DFT results

crystal & symmetry & case & lab value & method & remark & result \\
\hline
trigonal lead zirconium nitride (PbZrN$_{2}$) & P3m1 & - & - & PBE+D3(BJ) & - & ΔE$_{f}$ -0.56 eV per atom \\
zinc-blende GaN & F-43m & +2.4% biaxial strain in the (110) plane, other dimensions held & - & GGA-PBEsol & - & E$_{strain}$ 17.65 meV/atom; direction-averaged in-plane stress σ$_{ip}$ (positive for tension) 10.02 GPa \\
cubic indium(III) nitride & F$\bar{4}$3m & - & InN (P63mc): Debye temperature 660 K (calorimetric, fit over narrow temperature range, heat capacity Debye fit) & GGA-PBEsol & - & isotropic aggregate V$_{S}$ 2.768 km s⁻¹; Debye temperature Θ$_{D}$ from the average sound velocity 370.3 K \\
SnGe3 & P63mc & -1% biaxial strain in the (0001) plane & - & r²SCANh & doubtful: the step to a band edge, which was taken from another method's bands, may not hold here & calculated energy band gap 0.00 eV \\
hexagonal niobium molybdenum nitride (NbMoN$_{2}$) & P$\bar{6}$ & uniaxial strain ∥ [11$\bar{2}$0]: -1% & - & GGA-PBEsol & - & mean density of states in a window of roughly ±0.4 eV centred on E$_{F}$ 0.526 states/eV per atom; E$_{strain}$ 0.905 meV/atom; σ (uniaxial, tension positive) -2.456 GPa \\
monoclinic Sn$_{3}$SiO$_{8}$ & P2/m & at a pressure of 10 GPa & - & GLLB-SC & - & hole effective mass m$_{h}$* harmonically averaged over directions 1.926 m_e \\
monoclinic cobalt nickel silicide (CoNiSi$_{2}$) & P2$_{1}$ & uniaxial strain ∥ [001]: +1% & - & GGA-PBE & - & longest Ni bond length in the first coordination shell 2.785 Å; average transverse strain -0.327 % \\
tetragonal SiGa & I$\bar{4}$m2 & - & - & GGA-PBEsol & - & calculated density 4.908 g/cc; lattice constant c 2.692 Å; average nearest-neighbor distance at the 6-coordinate Ga site 2.610 Å \\
Fe5Co6Pt2Ni & P4mm & +3% uniaxial strain along [110] & - & GGA-PBEsol & - & mean density of states in a window of roughly ±0.4 eV centred on E$_{F}$ 0.881 states/eV per atom; spin polarization near the Fermi level -51.41 %; maximum site-projected spin moment 2.730 Bohr magnetons; E$_{strain}$ 7.161 meV/atom; σ (uniaxial, tension positive) 6.899 GPa \\
trigonal Sn$_{2}$SSe$_{2}$Te & P3m1 & cell parameters taken from Mo$_{2}$SSe$_{2}$Te & - & PBE+D3(BJ) & - & nearest-neighbor distance averaged over all atoms 2.700 Å; average nearest-neighbor distance at the 6-coordinate Sn site 2.809 Å \\
trigonal H$_{2}$Sb$_{2}$ZrO$_{6}$ & P$\bar{3}$m1 & - & - & LDA+U & - & average electron effective mass 0.62 m_e \\
WSeTe & - & two-dimensional crystal & - & GGA-PBEsol & doubtful & average electron effective mass 0.51 m_e \\
monoclinic hafnium zirconium niobium oxide (HfZrNb$_{2}$O$_{8}$) & Pm & - & - & MACE-MPA-0 (machine-learned potential) & - & V/N 11.4 Å³ per atom \\
orthorhombic GeSi$_{11}$ & Pmm2 & uniaxial strain ∥ [010]: +3% & - & Tersoff (force field) & - & lowest ω$_{opt}$(Γ) (< 0 if imaginary) 99.11 cm-1 \\
monoclinic CdZnCl$_{2}$Br$_{2}$ & Cm & (100) in-plane biaxial strain of +3% & - & HSE06@PBE & - & calculated energy band gap 4.07 eV \\
orthorhombic Nb-W-Mo compound Nb$_{3}$W$_{4}$Mo & Cmm2 & (001) in-plane biaxial strain of +2% & - & vdW-DF & - & V/N 17.6 Å³ per atom \\
rhombohedral scandium orthoaluminate & R$\bar{3}$ & - & - & WC & - & lowest ω$_{opt}$(Γ) (< 0 if imaginary) 235.4 cm-1 \\
HfZrCl8 & P2 & +2% biaxial strain in the (100) plane, other dimensions held & - & DFT-LDA & - & calculated lowest direct band-gap energy E$_{dir}$ 3.536 eV \\
tetragonal silver aluminum indium telluride (Ag$_{2}$AlInTe$_{4}$) & I$\bar{4}$ & - & - & r²SCAN & - & hole effective mass m$_{h}$* harmonically averaged over directions 0.257 m_e \\
rhombohedral ScSbSe$_{2}$Te & R3m & uniaxial strain ∥ [1$\bar{1}$00]: +2.25% & - & r²SCAN+rVV10 & - & V/N 27.6 Å³ per atom \\
monoclinic NbPtSe$_{2}$Te$_{2}$ & P2/m & - & - & r²SCAN+rVV10 & - & mean density of states in a window of roughly ±0.2 eV centred on E$_{F}$ 0.665 states/eV per atom \\
InAl2N3 & P3m1 & -1% uniaxial strain along [1-100] & - & GGA-PBEsol & - & average transverse strain 0.271 % \\
rhombohedral magnesium germanium nitride & R$\bar{3}$m & under uniaxial strain of +1.6% in the [0001] direction, other dimensions fixed & - & GGA-PBE & without LO-TO splitting & highest phonon wavenumber at q = 0 (without LO–TO splitting) 639 cm-1 \\
AgAlHf₂O₆ & No. 123 & - & - & SCAN & - & calculated energy band gap 0.00 eV \\
tetragonal Fe-Co-Mn compound Fe$_{3}$Co$_{2}$Mn & P4/mmm & - & - & DFT-LDA & doubtful: it includes the strain energy of another functional's geometry & ΔE$_{f}$ 0.11 eV per atom \\
gamma-GeTe & Pnma & - & GeTe (R3m): formation enthalpy -7.8 kcal/mol (298 K) & DFT-LDA & doubtful & ΔE$_{f}$ -0.09 eV per atom \\
orthorhombic zirconium titanium germanide (ZrTiGe$_{2}$) & Amm2 & - & - & PET-MAD-S 1.6 (machine-learned potential) & - & G$_{Hill}$ 38.63 GPa; Young's modulus E in the Hill approximation 103.6 GPa; Hill-averaged Poisson ratio 0.341; longitudinal wave speed c$_{L}$ in a polycrystal 4.874 km s⁻¹; isotropic aggregate V$_{S}$ 2.395 km s⁻¹; Debye temperature Θ$_{D}$ from the average sound velocity 308.2 K \\
monoclinic indium aluminum nitride (In$_{3}$AlN$_{4}$) & Pm & (100) in-plane biaxial strain of +1.5% & - & r²SCAN & - & average electron effective mass 0.10 m_e \\
orthorhombic manganese zinc sulfide (Mn$_{2}$ZnS$_{3}$) & Immm & uniaxial strain ∥ [001]: +4.5% & - & MACE-MPA-0 (machine-learned potential) & not the ground state & V/N 17.5 Å³ per atom \\
VWO5 & Pmm2 & +4.5% biaxial strain in the (001) plane & - & PET-OMat-S (machine-learned potential) & - & V/N 14.5 Å³ per atom \\
rhombohedral bismuth(III) telluride & R$\bar{3}$m & - & highest zone-centre phonon 134 cm⁻¹ (single crystal, 298 K, A1g Raman mode, bulk, Raman spectroscopy) & GFN1-xTB (tight binding) & without LO-TO splitting & highest phonon wavenumber at q = 0 (without LO–TO splitting) 176 cm-1 \\
MgZnSe2 & P4/mmm & - & - & PET-OMAD-S (machine-learned potential) & - & compression modulus 70 GPa \\